Computed values

- W (110), bare, reaction Hf(MeCp)2Me2 → C14H19Hf* + H* (by C-H scission; Hf(MeCp)2Me2 = dimethylbis(methylcyclopentadienyl)hafnium) at a full inhibitor layer of acetylacetone (enol) (bound by Hacac → C5H7O2* + ½ H2; 2.7 per nm²), in-plane cell area 1.48 nm²: rev-vdW-DF2//r2SCAN+rVV10 (remark: not checked against measurements) TS energy relative to separated reactants 1.60 eV, activation energy from the adsorbed state 2.18 eV, shift of the transition-state energy by the inhibitor, inhibited less uninhibited surface, each at its best site 3.66 eV
- clean TiN(100), reaction Ru(EtCp)(NC4H4) → Ru(EtCp)* + NC4H4* (Ru(EtCp)(NC4H4) = (ethylcyclopentadienyl)(pyrrolyl)ruthenium) at a full inhibitor layer of acetylacetone (enol) (bound by Hacac → C5H7O2* + ½ H2; 3.4 per nm²), in-plane cell area 1.78 nm², pressure of the gas 10 Pa: transition-state theory on optB88-vdW//r2SCAN+rVV10 (remark: not checked against measurements; a surface atom is drawn up, over an unknown barrier; from a constrained structure, not a true saddle; its electronic state is in doubt; with estimated vibrations) log10 of the first-order rate constant for reaction of the adsorbed species, in s⁻¹, at 250 °C -49.9
- methylated amorphous SiO2 (a model of SiOCH), with 2.8 Si-CH3 and 1.4 OH per nm², carrying the product of O-H* + Ru(EtCp)(NC4H4) → O-Ru(EtCp)* + pyrrole, reaction Ru(EtCp)* + H2 → RuH(EtCp)* + H* (with that H on an atom that held the fragment), in-plane cell area 1.45 nm², pressure of the gas 10 Pa: transition-state theory on HSE06-D3(BJ)//r2SCAN+rVV10 (remark: not checked against measurements; one patch of a glass that a learned potential made; the reference surface relaxed to a lower form; the slab may have a lower form) kB T² d ln k/dT for the reaction from the adsorbed state at 250 °C 0.95 eV, log10 of the first-order rate constant for reaction of the adsorbed species, in s⁻¹, at 250 °C 3.9, base-10 logarithm of the reverse rate coefficient in s⁻¹ at 250 °C 12.8, lg(rf / s⁻¹) per site, reverse reaction excluded, T = 250 °C -1.4
- a-HfO₂ (6.7 OH/nm²), HfCl4 adsorbed on a full inhibitor layer of 1,3-dimethylimidazol-2-ylidene (bound by IMe + H* → C5H9N2*; 0.8 per nm²), in-plane cell area 1.19 nm²: optB88-vdW//r2SCAN+rVV10 (remark: not checked against measurements; one patch of a glass that a learned potential made) non-dissociative adsorption energy (negative if bound) -3.06 eV
- Ru (0001), bare, reaction [C3H4F3S]* + HfCl4 → Cl* + [C3H4F3S]HfCl3 at a full inhibitor layer of CF3C2H4SH (bound by CF3C2H4SH → C3H4SF3* + ½ H2; 5.7 per nm²), in-plane cell area 1.57 nm²: r2SCAN+rVV10 (remark: not checked against measurements) ΔE_rxn (separated reactants → separated products) 0.87 eV
- Cu (111), bare, TiI4 adsorbed, in-plane cell area 0.88 nm²: transition-state theory on optB88-vdW//r2SCAN+rVV10 (remark: not checked against measurements) activation energy of non-dissociative desorption at 250 °C (Arrhenius) 2.10 eV, log10 of the rate coefficient for molecular desorption in s⁻¹ at 150 °C -8.1, log10 of the rate coefficient for molecular desorption in s⁻¹ at 250 °C -3.3, log10 of the rate coefficient for molecular desorption in s⁻¹ at 350 °C -0.1, log10 of the rate coefficient for molecular desorption in s⁻¹ at 450 °C 2.3